Simulation summary

Si(111) covered by 1 ML Cl (one per top Si atom), etch step (*Si)2SiCl2 + F2(g) → (*Si)SiCl2F + *SiF (F2 breaking the Si-Si back bond; once the site has reacted with 1 Cl2), 1.15 nm² cell by HSE06-D3(BJ)//r²SCAN+rVV10 (remark: not checked against measurements; an adsorbed atom starts beneath the surface; includes the strain of a crowded layer) => binding energy of the reactant on the surface before reaction (negative if bound) -0.02 eV, reaction energy relative to the separated reactants, at the most favorable site found -7.37 eV
substitutional Zn on the Ta site in amorphous TaC, mean over sites by RPBE on r²SCAN geometries (remark: not checked against measurements; a learned potential made the glass; some hops differ from the host atom's; only 1 site gave a value; sites were chosen for an easy hop of the host's atom) => solute–vacancy binding energy for an adjacent Ta vacancy (positive = attraction) 0.42 eV
gaseous In(allyl)2, name: bis(allyl)indium by PBE0-D3(BJ)//ωB97X-D3(BJ) (remark: not checked against measurements) => vertical ionisation energy (VIE) 6.54 eV, adiabatic ionisation energy 6.03 eV, vertical electron affinity (VEA) 1.35 eV, adiabatic EA 1.79 eV, vertical detachment energy of the anion 1.94 eV
thermal Ir ALD on Ir(211) using (MeCp)Ir(COD) followed by H2, doses: 10 Pa for 2 s then 100 Pa for 10 s, with 5 s purges, cod: 1,5-cyclooctadiene by a mean-field microkinetic model on rev-vdW-DF2 (worse than guessing on published processes) (remark: this model missed its lab check; every site acts as a step edge in the model; the precursor already loosens a ligand as it lands; the model has no sink for the precursor's carbon, so any that stays limits growth; no growth of Ir, with solid C favoured; that may be false, as this functional puts deposition too far uphill) => net Ir deposition per ALD cycle at 100 °C 0.00 atoms/nm², net Ir deposition per ALD cycle at 200 °C 0.00 atoms/nm², net Ir deposition per ALD cycle at 300 °C 0.00 atoms/nm²
thermal ALD of Rh on Rh(111) from Rh(Me-amd)(CO)2, then (CH3)3CNH2, doses: 10 Pa for 2 s then 100 Pa for 10 s, with 5 s purges, Me-amd: N,N'-dimethylacetamidinate by a mean-field microkinetic model on rev-vdW-DF2 (worse than guessing on published processes) (remark: this model missed its lab check; the model has no sink for the precursor's carbon, so any that stays limits growth; no growth of Rh, with solid C favoured; that may be false, as this functional puts deposition too far uphill) => net Rh deposition per ALD cycle at 100 °C 0.00 atoms/nm², net Rh deposition per ALD cycle at 200 °C 0.017 atoms/nm²
gas-phase dissociative ionization e⁻ + GeCl(NMe2) → GeCl⁺ + NMe2 + 2 e⁻ by r²SCAN-D4//ωB97X-D3(BJ) (remark: not checked against measurements) => reaction threshold energy from thermochemistry at 0 K 10.65 eV
gas-phase ion-pair formation e⁻ + SiF2(OMe) → SiF(OMe)⁺ + F⁻ + e⁻ by PBE0-D3(BJ)//ωB97X-D3(BJ) (remark: not checked against measurements) => reaction threshold energy from thermochemistry at 0 K 10.65 eV
monoclinic ZrO2 [P2_1/c], Co interstitial by DFT-HSE06 (remark: a lower state may be missing; this method missed its lab check on levels) => luminescence band width at 300 K for capture of a hole by the defect with charge +1 0.74 eV